First-principles data

r2SCAN run on AlZnIr2 (#123), neutral Al antisite on the Zn site (Al(Zn)), pure-element reservoirs, 32-atom supercell finished: E_form = -1.81 eV
SevenNet-0 (machine-learned potential) run on CoRuSc4 (#97), neutral vacant Co site (Va(Co)), pure-element reservoirs, 24-atom supercell finished: E_form = 0.82 eV
MACE-MPA-0 (machine-learned potential) run on Co3TbB2 (#191), neutral vacant Tb site (Va(Tb)), pure-element reservoirs, 36-atom supercell finished: E_form = 2.99 eV
PET-MAD-S 1.6 (machine-learned potential) run on Nb8As3P5 (Cmm2), neutral P-on-As antisite (site 1 of 2), 32-atom cell, from the pure elements finished: E_form = -0.71 eV